Simulation summary

r²SCAN+rVV10 run on PtS₃SnTe [P3m1], +1.6% uniaxial strain along [11-20] finished: calculated band gap E_g = 0.00 eV
DFT (PBEsol) run on AsGa₄In₃P₆ [Cm], -0.75% biaxial strain in the (100) plane finished: calculated band gap E_g = 0.93 eV
PET-MAD-S 1.6 (machine-learned potential) run on GaMg₂Pt₂ [Immm] finished: volume per atom = 17.4 Å3/atom
r²SCAN+rVV10+SOC run on Br₄GePb [C2] finished: volume per atom = 32.7 Å3/atom
DFT (PBEsol) run on FeMnNi₃Pd₂Pt [Pm], at 6 GPa finished: maximum distance from Fe to its first-shell neighbors = 2.690 Å, relative change in volume ΔV/V_0 = -2.658 %
DFT (PBEsol) run on MgZnLa2Ge2 [Immm], on the lattice of MgZnLa2Sn2 finished: elastic-constant Debye temperature T_D = 260.1 K
hybrid DFT (HSE06) run on CuPd [Pmmn], on the lattice of PdAg finished: polycrystalline transverse sound velocity = 1.608 km/s, elastic-constant Debye temperature T_D = 211.0 K
PET-OMat-S (machine-learned potential) run on Se₆WZr₃ [R-3] finished: G_Hill = 43.09 GPa, isotropic Young's modulus in the Voigt–Reuss–Hill (VRH) scheme = 108.4 GPa, elastic tensor component C11 = 114.2 GPa, elastic tensor component C12 = 37.82 GPa, elastic tensor component C13 = 63.68 GPa, elastic tensor component C33 = 117.8 GPa